Simulation summary

Q: What does HSE06 on r2SCAN geometries give for a Ga atom (neighbours O at 1.83, 1.90, 1.93 and 2.01 Å; nearest metal Ga at 2.88 Å; 1.76 Å from the defect) at an O vacancy (charge +1; the missing O was bonded to 2 Ga and 1 Zn; nearest metals Ga at 1.7 Å, Ga at 1.8 Å, Zn at 2.1 Å, Zn at 3.1 Å and Ga at 3.3 Å) in amorphous GaZnO_x (Ga/Zn = 2/1) (remark: a learned potential made the glass; this form is never the stable one in HSE06)?
A: The net s spin on the atom (in its PAW sphere) is 0.026 electrons, the net p spin on the atom (in its PAW sphere) is 0.035 electrons and the net d spin on the atom (in its PAW sphere) is 0.012 electrons.

Q: What does HSE06 give for a near-interface Ge vacancy in SiO2/Si0.75Ge0.25(110) (Si0.75Ge0.25 pseudomorphic to Si) (6.8 Å into the Si0.75Ge0.25 from interface 1, at a site bonded to 1 Ge + 3 Si, Fermi level at the VBM of Si0.75Ge0.25, against Ge) (remark: one site in one model; not checked against measurements)?
A: The formation energy (charge -2) is 4.70 eV.